Simulation summary

| formula | space group | functional | shear modulus [GPa] | Young's modulus [GPa] |
|---|---|---|---|---|
| CoAl3O6 | R-3, No. 148 | DFT (r2SCAN) | 161 | 401 |